First-principles data

When (Y_Hf, V_O) defect pair at the 180° domain wall parallel to (010) in the polar orthorhombic Pca2₁ phase of Hf0.5Zr0.5O2 (with the tetragonal pattern reversed and the polar layers in register, which is locally Pbca, cations ordered in planes that alternate along c, charge +1, defect at (0, 0, 0) and (0.25, -0.25, 0.25) of the non-polar parent's cell, 3-fold O site, one defect per 53 Å² of wall) is calculated with r2SCAN+rVV10, the shortest bond distance around Y at the energetically preferred domain-wall site is 2.12 Å, the Bader charge on Y at the lowest-energy domain-wall site is 2.22 e, the shortest yttrium bond in the energetically preferred domain is 2.12 Å and the Bader charge on Y in the energetically favored domain is 2.22 e.